DFT results

compound, space group, case, functional, result
ZnCu2SiS3Te, No. 9, -, SevenNet-0 (machine-learned potential), formation energy -0.42 eV/atom
Sn2AuPtSr, -, "(100) surface slab, thickness ≈ 9 Å, indices referred to the ordered cell, In substituted for the outermost Sn", mBEEF, work function 3.95 eV